Within r2SCAN, the (501)[010] symmetric tilt grain boundary in C11b WSi2 (remark: not checked against measurements) is found to have a work of separation to the crystal's plain, relaxed faces of 4.01 J/m² and a work of cleaving the perfect crystal on the boundary's planes of 5.58 J/m². Within transition-state theory on rev-vdW-DF2//r2SCAN+rVV10, the reaction [C6H5N]H* + Hf(NMe2)4 → [C6H5N]Hf(NMe2)3* + HNMe2 (Hf(NMe2)4 = tetrakis(dimethylamido)hafnium) at a full inhibitor layer of aniline (bound by aniline + OH* → C6H6N* + H2O; 4.5 per nm²) on amorphous Al2O3 with 7.2 OH per nm² (1.11 nm² cell, gas at 10 Pa) (remark: not checked against measurements; from a constrained structure, not a true saddle; one patch of a glass that a learned potential made; the final products' energy is unknown; the slab has a lower form; with estimated vibrations) is found to have a log10 of the net rate per site in s⁻¹, ignoring competing reactions (150 °C) of -61.4, a log10 of the net rate per site in s⁻¹, ignoring competing reactions (250 °C) of -50.7 and a log10 of the net rate per site in s⁻¹, ignoring competing reactions (350 °C) of -43.4. Within DD-RSH-CAM, Ir on Al's site in CuAu-ordered GaAlAs2 (P-4m2) (an ordered alloy) (remark: a charge may not be stable) is found to have a lowest stable charge of -2 e. A C atom (in C10H14InO4; bonded to O and 2 C; one of 4 alike) of the adsorbed product of the step O-H* + In(acac)3 → O-In(acac)2* + Hacac on non-crystalline InGaZnO4 carrying 6.9 OH per nm² of surface (areal coverage of 0.86 per square nanometer) was studied in PBEsol ΔSCF on r2SCAN+rVV10 geometries (remark: its lab check passed, but had no case like this; one small patch, and a learned potential made the glass; the surface is metastable, as it has a lower form; the product may have lower forms; less sure, as electrons probably drifted into a level that the hole pulls down), where its core-level C 1s binding energy (from the vacuum level of the adsorbate-free surface, calibrated to one measured line) equals 291.88 eV.